Formula, System, Theory, Remark, "ΔE_B(O 1s, initial state) with respect to the pristine-film O average [eV]", Defect-induced initial-state shift in the O 1s binding energy of the same atom [eV]
amorphous InGaZnO4 of low density (5.24 g/cm³), "O atom (bonded to 2 In and 1 Zn; 3.59 Å from the defect) at an O vacancy holding one H (charge +1; as H on metal; the missing O was bonded to 1 In and 2 Zn; nearest metals In at 1.9 Å, Zn at 2.2 Å, Zn at 2.3 Å, Zn at 3.3 Å and In at 4.1 Å)", r²SCAN, "not checked against measurements; a learned potential made the glass; includes a lasting rearrangement of the glass; without the cell's charged background, about 0.2 eV higher per unit of positive charge; with the core hole its sign may differ", -0.98, -0.14
amorphous 1:1:4 indium-gallium-zinc oxide, "O atom (bonded to 1 In and 3 Zn; 2.67 Å from the defect) (the lower in shift of 2 such) at an O vacancy holding one H (charge -1; as H on metal; the missing O was bonded to 4 Zn; nearest metals Zn at 1.5 Å, Zn at 1.7 Å, In at 2.1 Å, Zn at 2.7 Å and Zn at 3.3 Å)", r²SCAN, "not checked against measurements; a learned potential made the glass; it may ionize in a larger cell; metals trap two of the electrons, and in HSE06 such forms are almost never as stable as charge +1; without the cell's charged background, about 0.2 eV higher per unit of positive charge; with the core hole its sign may differ", -0.51, -0.35
amorphous 3:1:1 indium-gallium-zinc oxide, "O atom (bonded to 2 In, 1 Ga and 1 Zn; 2.64 Å from the defect) at an O vacancy holding two H (charge +2; as one H on metal and a hydroxyl; the missing O was bonded to 3 In and 1 Ga; nearest metals Ga at 1.7 Å, In at 2.3 Å, In at 2.6 Å, In at 2.9 Å and In at 3.3 Å)", r²SCAN, "not checked against measurements; a learned potential made the glass; without the cell's charged background, about 0.2 eV higher per unit of positive charge; with the core hole its sign may differ", 0.24, 0.07
amorphous In-Zn-O with In:Zn = 1:3, "O atom (bonded to 4 Zn; 3.08 Å from the defect) at interstitial H (charge -1; as H on metal; nearest metals Zn at 1.6 Å, Zn at 1.9 Å, In at 2.9 Å, Zn at 3.0 Å and Zn at 3.0 Å)", r²SCAN, "not checked against measurements; a learned potential made the glass; usually not the lowest form at this charge; without the cell's charged background, about 0.2 eV higher per unit of positive charge; with the core hole its sign may differ", 0.21, 0.03
amorphous 1:4:1 indium-gallium-zinc oxide, "O atom (bonded to 2 Ga and 1 Zn; 3.34 Å from the defect) at interstitial H (charge +1; as a hydroxyl; nearest metals Ga at 2.5 Å, Zn at 2.5 Å, In at 3.0 Å, Ga at 3.4 Å and In at 3.4 Å)", r²SCAN, "not checked against measurements; a learned potential made the glass; without the cell's charged background, about 0.2 eV higher per unit of positive charge; with the core hole its sign may differ", -0.30, 0.11
amorphous In-Ga-Zn oxide (In:Ga:Zn = 2:3:1), "O atom (bonded to 1 In and 2 Ga; 2.64 Å from the defect) at an O vacancy holding one H (charge -1; as H on metal; the missing O was bonded to 2 In and 1 Ga; nearest metals Ga at 1.8 Å, In at 2.2 Å, In at 2.2 Å, Ga at 3.4 Å and In at 3.5 Å)", r²SCAN, "not checked against measurements; a learned potential made the glass; it may ionize in a larger cell; metals trap two of the electrons, and in HSE06 such forms are almost never as stable as charge +1; includes a lasting rearrangement of the glass; without the cell's charged background, about 0.2 eV higher per unit of positive charge; with the core hole its sign may differ", 0.43, 0.27
amorphous 5:1:3 indium-gallium-zinc oxide, "O atom (neighbours Zn at 1.97 Å (which has 4 O), In at 2.13 Å (5 O), In at 2.22 Å (4 O), In at 2.35 Å (6 O); 2.66 Å from the defect) at an O vacancy (charge 0; the missing O was bonded to 3 In and 1 Ga; nearest metals In at 2.0 Å, In at 2.1 Å, In at 2.3 Å, Ga at 2.6 Å and In at 3.5 Å)", r²SCAN, not checked against measurements; a learned potential made the glass; it may ionize in a larger cell; with the core hole its sign may differ, 0.17, 0.33
amorphous 4:2:3 indium-gallium-zinc oxide, "O atom (bonded to 2 In and 2 Zn; 3.25 Å from the defect) at interstitial H (charge +1; as a hydroxyl; nearest metals Zn at 2.4 Å, In at 2.5 Å, Zn at 2.5 Å, In at 2.6 Å and In at 2.6 Å)", r²SCAN, "not checked against measurements; a learned potential made the glass; without the cell's charged background, about 0.2 eV higher per unit of positive charge; with the core hole its sign may differ", 0.27, 0.01
amorphous 1:1:2 indium-gallium-zinc oxide, "O atom (bonded to 1 In, 1 Ga and 1 Zn; 3.15 Å from the defect) at an O vacancy (charge +2; the missing O was bonded to 2 In and 2 Zn; nearest metals Zn at 1.7 Å, In at 2.6 Å, Ga at 3.0 Å, Zn at 3.1 Å and Zn at 3.2 Å)", r²SCAN, "not checked against measurements; a learned potential made the glass; includes a lasting rearrangement of the glass; without the cell's charged background, about 0.2 eV higher per unit of positive charge; with the core hole its sign may differ", 0.28, 0.68
amorphous 2:1:2 indium-gallium-zinc oxide, "O atom (bonded to 2 In and 1 Zn; 2.49 Å from the defect) at interstitial H (charge -1; as H on metal; nearest metals Zn at 1.6 Å, In at 2.1 Å, Zn at 2.5 Å, Ga at 2.5 Å and Zn at 3.2 Å)", r²SCAN, "not checked against measurements; a learned potential made the glass; usually not the lowest form at this charge; includes a lasting rearrangement of the glass; without the cell's charged background, about 0.2 eV higher per unit of positive charge; with the core hole its sign may differ", -0.39, -0.39
amorphous In2O3, "O atom (bonded to 3 In; to 4 In without the defect; 3.16 Å from the defect) at an O vacancy (charge +2; the missing O was bonded to 3 In; nearest metals In at 2.1 Å, In at 2.5 Å, In at 3.3 Å, In at 3.4 Å and In at 3.5 Å)", r²SCAN, "not checked against measurements; a learned potential made the glass; includes a lasting rearrangement of the glass; without the cell's charged background, about 0.2 eV higher per unit of positive charge; with the core hole its sign may differ", 0.61, 0.27
amorphous 5:1:6 indium-gallium-zinc oxide, "O atom (bonded to 4 In; to 3 In without the defect; 2.58 Å from the defect) at an O vacancy holding one H (charge -1; as H on metal; the missing O was bonded to 2 In and 2 Zn; nearest metals Zn at 1.9 Å, In at 2.1 Å, In at 2.1 Å, Zn at 2.5 Å and In at 3.2 Å)", r²SCAN, "not checked against measurements; a learned potential made the glass; it may ionize in a larger cell; metals trap two of the electrons, and in HSE06 such forms are almost never as stable as charge +1; without the cell's charged background, about 0.2 eV higher per unit of positive charge; with the core hole its sign may differ", 0.24, 0.47
amorphous 2:1:1 indium-gallium-zinc oxide, "O atom (bonded to 2 In and 1 Ga; 2.47 Å from the defect) at an O vacancy (charge 0; the missing O was bonded to 1 In and 2 Ga; nearest metals Ga at 1.6 Å, Ga at 1.6 Å, In at 2.1 Å, Zn at 3.2 Å and In at 3.2 Å)", r²SCAN, not checked against measurements; a learned potential made the glass; with the core hole its sign may differ, -0.04, 0.05
amorphous Ga-Zn-O with Ga:Zn = 1:2, "O atom (bonded to 2 Ga and 2 Zn; 3.01 Å from the defect) at an O vacancy holding two H (charge +2; as one H on metal and a hydroxyl; the missing O was bonded to 2 Ga and 1 Zn; nearest metals Ga at 1.8 Å, Ga at 1.9 Å, Zn at 2.3 Å, Zn at 2.7 Å and Zn at 3.6 Å)", r²SCAN, "not checked against measurements; a learned potential made the glass; without the cell's charged background, about 0.2 eV higher per unit of positive charge; with the core hole its sign may differ", 0.53, 0.32
amorphous In-Ga-Zn oxide (In:Ga:Zn = 10:1:1), "O atom (bonded to 3 In; 2.98 Å from the defect) at an O vacancy (charge +2; the missing O was bonded to 4 In; nearest metals In at 2.2 Å, In at 2.5 Å, In at 2.6 Å, In at 2.6 Å and In at 3.7 Å)", r²SCAN, "not checked against measurements; a learned potential made the glass; without the cell's charged background, about 0.2 eV higher per unit of positive charge; with the core hole its sign may differ", 0.06, 0.44
amorphous Ga2O3, "O atom (of a hydroxyl; neighbours Ga at 1.85 Å (which has 4 O), Ga at 2.10 Å (5 O); H at 0.978 Å; 0.98 Å from the defect) at interstitial H (charge -1; as a hydroxyl; nearest metals Ga at 2.4 Å, Ga at 2.6 Å, Ga at 2.7 Å, Ga at 2.8 Å and Ga at 2.9 Å)", r²SCAN, "not checked against measurements; a learned potential made the glass; metals trap two of the electrons, and in HSE06 such forms are almost never as stable as charge +1; includes a lasting rearrangement of the glass; without the cell's charged background, about 0.2 eV higher per unit of positive charge; with the core hole its sign may differ", 0.00, 0.44
amorphous 1:3:2 indium-gallium-zinc oxide, "O atom (bonded to 1 In, 1 Ga and 1 Zn; 3.89 Å from the defect) at an O vacancy (charge +2; the missing O was bonded to 2 In, 1 Ga and 1 Zn; nearest metals In at 2.1 Å, Ga at 2.2 Å, Zn at 2.5 Å, Zn at 3.6 Å and In at 3.6 Å)", r²SCAN, "not checked against measurements; a learned potential made the glass; without the cell's charged background, about 0.2 eV higher per unit of positive charge; with the core hole its sign may differ", -0.23, -0.10
amorphous In-Zn-O with In:Zn = 1:2, "O atom (bonded to 1 In and 2 Zn; 2.69 Å from the defect) at interstitial H (charge -1; as a hydroxyl; nearest metals Zn at 2.3 Å, Zn at 2.6 Å, Zn at 2.6 Å, Zn at 2.6 Å and Zn at 2.7 Å)", r²SCAN, "not checked against measurements; a learned potential made the glass; it may ionize in a larger cell; metals trap two of the electrons, and in HSE06 such forms are almost never as stable as charge +1; without the cell's charged background, about 0.2 eV higher per unit of positive charge; with the core hole its sign may differ", -0.39, 0.00